Calculations on Ge3SiO8 (#3) with CHGNet 0.3.0 (machine-learned potential) yield a volume of 9.1 Å³ per atom.
With DFT (PBEsol), we obtain for Hf2SrBaO6 (#123) (+2% [001] uniaxial strain) a volume of 14.3 Å³ per atom.
With DFT (PBEsol), we obtain for Bi2Sn4Cu5Au (#8) (-0.75% (001) biaxial strain) a volume of 19.7 Å³ per atom.
With DFT (PBEsol), we obtain for OsSbS (#14) (+3% [100] uniaxial strain) a volume of 18.7 Å³ per atom.
With PET-OMat-S (machine-learned potential), we obtain for Al2Zn2O5 (#194) (at p = 8 GPa) a volume of 10.1 Å³ per atom.
With PET-OMat-S (machine-learned potential), we obtain for TlBiSe2 (#166) a volume of 30.7 Å³ per atom.
Calculations on Nb4CN2 (I4/mmm) (+0.75% biaxial strain in the (001) plane) with DFT (PBE) yield a volume of 12.4 Å³ per atom.
Calculations on MoNiBa2S6 (#225) with DFT (PBEsol) yield a volume of 20.6 Å³ per atom.
With PET-MAD-S 1.6 (machine-learned potential), we obtain for HfZrO4 (Cmmm) a volume of 12.7 Å³ per atom.
With DFT (PBEsol), we obtain for Ga2TaScAs2 (#22) (+1% (100) biaxial strain) a volume of 16.9 Å³ per atom.
Calculations on In3B2AlSb6 (#21) with DFT (r2SCAN) yield a volume of 27.8 Å³ per atom.
Calculations on PbMgSSe (R3m) (at 4 GPa) with PET-MAD-S 1.6 (machine-learned potential) yield a volume of 25.5 Å³ per atom.